First-principles data

MgIn₂GeN₄ (space group I-42m), temperature: 900 | r2SCAN+rVV10 | LTC in the direction of easiest heat flow at 900 K from the phonon Boltzmann equation at the r2SCAN level: 17.24 W/m·K | isotopically pure average lattice thermal conductivity at 900 K (r2SCAN, BTE): 16.92 W/m·K | relative weight of four-phonon processes in the scattering of heat-conducting phonons at 900 K (r2SCAN Boltzmann transport): 12.6 % | cutoff MFP giving half of the total lattice thermal conductivity at 900 K by the BTE with the r2SCAN meta-GGA: 66.3 nm | aa component of the lattice thermal conductivity tensor at 900 K (BTE with r2SCAN force constants): 17.24 W/m·K | b-axis lattice thermal conductivity at 900 K from the Boltzmann transport equation with r2SCAN: 17.24 W/m·K